Calculated properties

Q: What does r²SCAN+rVV10 give for one N2 molecule in amorphous MgAl2O4 network (at one cell's bottleneck, centred 1.59 Å from the nearest atom of the undisturbed glass, closest contact N to Mg 2.17 Å, at the transition state) (remark: a learned potential made the glass; bonds of the glass change; what the saddle joins is unconfirmed; a lower path may be missing; the top is approximate, as no saddle converged)?
A: The highest harmonic vibrational wavenumber of the guest in the rigid glass is 2420 cm-1, the harmonic vibrational frequency of the guest's 2nd highest mode with the glass atoms frozen is 370 cm-1, the 3rd largest harmonic wavenumber of the guest species with the host immobilized is 340 cm-1, the 4th highest harmonic vibrational wavenumber of the guest in the rigid glass is 230 cm-1 and the 5th highest harmonic vibrational wavenumber of the guest in the rigid glass is 150 cm-1.

Task: estimate the r²SCAN+rVV10 result for one Ar atom in amorphous Na2Si2O5 (at one cell's bottleneck, in a ring of 2 Na, 4 Si and 6 O atoms, centred 2.14 Å from the nearest atom of the undisturbed glass, closest contact Ar to O 2.58 Å, at the transition state) (remark: a learned potential made the glass).
Answer: highest harmonic vibrational wavenumber of the guest in the rigid glass 270 cm-1 and harmonic vibrational frequency of the guest's 2nd highest mode with the glass atoms frozen 160 cm-1

Task: estimate the r²SCAN+rVV10 result for one Ne atom in amorphous GeS2 (at one cell's lowest site, centred 3.21 Å from the nearest atom of the undisturbed glass, closest contact Ne to S 3.21 Å, at rest) (remark: a learned potential made the glass).
Answer: highest harmonic vibrational wavenumber of the guest in the rigid glass 70 cm-1, harmonic vibrational frequency of the guest's 2nd highest mode with the glass atoms frozen 60 cm-1 and 3rd largest harmonic wavenumber of the guest species with the host immobilized 40 cm-1

Q: What does r²SCAN+rVV10 give for one H2O molecule in amorphous Nb2O5 (at one cell's bottleneck, in a ring of 8 Nb and 8 O atoms, centred 2.13 Å from the nearest atom of the undisturbed glass, closest contact H to O 1.68 Å, at the transition state) (remark: a learned potential made the glass; for the intact gas, which may also react with the glass; the energy may include a settling of the glass; a lower path may be missing)?
A: The highest harmonic vibrational wavenumber of the guest in the rigid glass is 3710 cm-1, the harmonic vibrational frequency of the guest's 2nd highest mode with the glass atoms frozen is 3460 cm-1, the 3rd largest harmonic wavenumber of the guest species with the host immobilized is 1620 cm-1, the 4th highest harmonic vibrational wavenumber of the guest in the rigid glass is 650 cm-1, the 5th highest harmonic vibrational wavenumber of the guest in the rigid glass is 540 cm-1 and the 6th highest harmonic vibrational wavenumber of the guest in the rigid glass is 420 cm-1.